Simulation summary

crystal & symmetry & functional & remark & highest phonon wavenumber at q = 0 (without LO–TO splitting) [1/cm] \\
\hline
PtRuTa2 & I4/mmm & MACE-MPA-0 (machine-learned potential) & without LO-TO splitting & 190 \\
Bi2Hg & P-3m1 & PET-MAD-S 1.6 (machine-learned potential) & without LO-TO splitting & 114 \\
Cl6LiRb2Ti & P-3m1 & HSE12s & without LO-TO splitting & 383 \\
TiNb2Mo3 & Amm2 & PET-MAD-S 1.6 (machine-learned potential) & without LO-TO splitting & 248 \\
Al2Au4CuMg & R-3m & GGA-PBEsol & without LO-TO splitting & 279 \\
Ca2Pd & P-62m & GGA-PBEsol & without LO-TO splitting & 239 \\
ordered Hg0.75Zn0.25S & Cm & MACE-MPA-0 (machine-learned potential) & without LO-TO splitting & 282 \\
BaYNO & Pca21 & SevenNet-0+D3(BJ) (machine-learned potential) & without LO-TO splitting & 601 \\